{"formula": "gaseous TiH(OEt)3", "xc": "PBE0-D3(BJ)", "dipole moment [D]": 3.08, "HOMO energy [eV]": -7.66, "computed HOMO-LUMO gap [eV]": 7.00, "zero-point energy [kJ/mol]": 571.1, "standard entropy at 298 K [J/(mol K)]": 521, "harmonic wavenumber of the strongest infrared band [cm-1]": 1187}
{"formula": "gaseous GeMe3(NHEt)", "xc": "PBE0-D3(BJ)", "dipole moment [D]": 0.77, "HOMO energy [eV]": -6.25, "computed HOMO-LUMO gap [eV]": 5.97, "zero-point energy [kJ/mol]": 504.9, "standard entropy at 298 K [J/(mol K)]": 456, "harmonic wavenumber of the strongest infrared band [cm-1]": 836}
{"formula": "gaseous FeH2", "case": "name: iron dihydride", "xc": "ωB97M-V without VV10//ωB97X-D3(BJ)", "dipole moment [D]": 0.01}
{"formula": "gaseous Ru(SiH2CH3)Cp(CO)2", "xc": "ωB97X-D3(BJ)", "dipole moment [D]": 3.21}
{"formula": "gaseous CH3CH(CH3)NHCCH", "xc": "PBE0-D3(BJ)", "dipole moment [D]": 1.89, "HOMO energy [eV]": -6.22, "computed HOMO-LUMO gap [eV]": 5.98, "zero-point energy [kJ/mol]": 340.6, "standard entropy at 298 K [J/(mol K)]": 350}
{"formula": "Fe + Cs system (two neutral atoms in free space)", "case": "sign convention: + for a positive Cs end, state: lowest found", "xc": "scalar-relativistic r2SCAN", "dipole moment (0.3 Å apart) [D]": 1.82, "dipole moment (0.35 Å apart) [D]": 0.89, "dipole moment (0.4 Å apart) [D]": -0.33, "dipole moment (0.45 Å apart) [D]": -0.27, "dipole moment (0.5 Å apart) [D]": -0.50, "dipole moment (0.6 Å apart) [D]": 0.41}
{"formula": "Be + Hf system (two neutral atoms in free space)", "case": "sign convention: + for a positive Hf end, state: lowest found", "xc": "scalar-relativistic r2SCAN", "dipole moment (0.15 Å apart) [D]": -0.01, "dipole moment (0.2 Å apart) [D]": 0.01, "dipole moment (0.25 Å apart) [D]": 0.09, "dipole moment (0.3 Å apart) [D]": 0.01, "dipole moment (0.35 Å apart) [D]": 0.42, "dipole moment (0.4 Å apart) [D]": 0.60}
{"formula": "gaseous Ti(C10H18P3)2 (C10H18P3 has SMILES CC(C)(C)c1p[p-]c(C(C)(C)C)p1)", "case": "from the crystal with space group C2221, 2 formula units per primitive cell, an ordered model of a disordered crystal", "xc": "rev-vdW-DF2", "dipole moment [D]": 2.26, "mean Ti-P bond length [Å]": 2.543, "mean Ti-C bond length [Å]": 2.407}
{"formula": "gaseous WOF", "xc": "PBE0-D3(BJ)", "dipole moment [D]": 1.53, "HOMO energy [eV]": -7.09, "computed HOMO-LUMO gap [eV]": 3.90, "zero-point energy [kJ/mol]": 11.0, "standard entropy at 298 K [J/(mol K)]": 297}
{"formula": "gaseous Cr(OH)", "case": "name: hydroxochromium", "xc": "ωB97M-V without VV10//ωB97X-D3(BJ)", "dipole moment [D]": 3.02}
{"formula": "gaseous Ir(EtCp)2", "case": "name: bis(ethylcyclopentadienyl)iridium", "xc": "ωB97M-V without VV10//ωB97X-D3(BJ)", "dipole moment [D]": 0.50}
{"formula": "gaseous SiMe2(SiH3)", "case": "name: dimethyl(silyl)silicon", "xc": "ωB97M-V without VV10//ωB97X-D3(BJ)", "dipole moment [D]": 1.26}
{"formula": "gaseous W(OtBu)5", "xc": "PBE0-D3(BJ)", "dipole moment [D]": 1.95, "HOMO energy [eV]": -4.34, "computed HOMO-LUMO gap [eV]": 3.29, "zero-point energy [kJ/mol]": 1652.9, "standard entropy at 298 K [J/(mol K)]": 887, "harmonic wavenumber of the strongest infrared band [cm-1]": 973}
{"formula": "C + I system (two neutral atoms in free space)", "case": "sign convention: + for a positive I end, state: lowest found", "xc": "scalar-relativistic r2SCAN", "dipole moment (1.8 Å apart) [D]": 2.68, "dipole moment (2 Å apart) [D]": 1.89}
{"formula": "gaseous TaCl4(OAc)", "case": "name: (acetato)tetrachlorotantalum", "xc": "ωB97M-V without VV10//ωB97X-D3(BJ)", "dipole moment [D]": 3.39}
{"formula": "gaseous Zr(NMe2)4(CO)", "xc": "PBE0-D3(BJ)", "dipole moment [D]": 0.45, "HOMO energy [eV]": -5.53, "computed HOMO-LUMO gap [eV]": 4.55, "zero-point energy [kJ/mol]": 870.2, "standard entropy at 298 K [J/(mol K)]": 676, "harmonic wavenumber of the strongest infrared band [cm-1]": 2960}
{"formula": "gaseous CClI", "case": "name: chloroiodomethylene", "xc": "ωB97M-V without VV10//ωB97X-D3(BJ)", "dipole moment [D]": 1.19}
{"formula": "an isolated pair of neutral F and In atoms", "case": "lowest electronic state found, positive if the In end is positive", "xc": "scalar-relativistic r2SCAN", "dipole moment (0.5 Å apart) [D]": -1.25, "dipole moment (0.6 Å apart) [D]": -1.13, "dipole moment (0.7 Å apart) [D]": -1.49, "dipole moment (0.8 Å apart) [D]": -1.73, "dipole moment (0.9 Å apart) [D]": -1.74, "dipole moment (1 Å apart) [D]": -3.77}
{"formula": "gaseous SiFCl2I", "case": "name: dichlorofluoroiodosilane", "xc": "ωB97M-V without VV10//ωB97X-D3(BJ)", "dipole moment [D]": 0.82}
{"formula": "gaseous Zn(acac)2(py)", "case": "from the crystal with space group P21/c, 4 formula units per primitive cell", "xc": "rev-vdW-DF2", "dipole moment [D]": 3.82, "mean Zn-O bond length [Å]": 2.036, "mean Zn-N bond length [Å]": 2.100}
{"formula": "Nb + I system (two neutral atoms in free space)", "case": "sign convention: + for a positive I end, state: lowest found", "xc": "scalar-relativistic r2SCAN", "dipole moment (0.35 Å apart) [D]": -1.34, "dipole moment (0.4 Å apart) [D]": -2.73, "dipole moment (0.45 Å apart) [D]": -3.49, "dipole moment (0.5 Å apart) [D]": -3.78, "dipole moment (0.6 Å apart) [D]": -3.91, "dipole moment (0.7 Å apart) [D]": 2.36}
{"formula": "gaseous SiHI2NHNH2", "xc": "ωB97X-D3(BJ)", "dipole moment [D]": 0.93}
{"formula": "gaseous BCl2(dmp)", "case": "dmp: 3-dimethylaminopropyl", "xc": "PBE0-D3(BJ)", "dipole moment [D]": 6.01, "HOMO energy [eV]": -7.58, "computed HOMO-LUMO gap [eV]": 7.13, "zero-point energy [kJ/mol]": 468.0, "standard entropy at 298 K [J/(mol K)]": 407, "harmonic wavenumber of the strongest infrared band [cm-1]": 808}
{"formula": "gaseous [Hf(NMe2)4]2", "xc": "PBE0-D3(BJ)", "dipole moment [D]": 1.18, "HOMO energy [eV]": -5.37, "computed HOMO-LUMO gap [eV]": 4.97, "zero-point energy [kJ/mol]": 1720.8, "standard entropy at 298 K [J/(mol K)]": 980, "harmonic wavenumber of the strongest infrared band [cm-1]": 2956}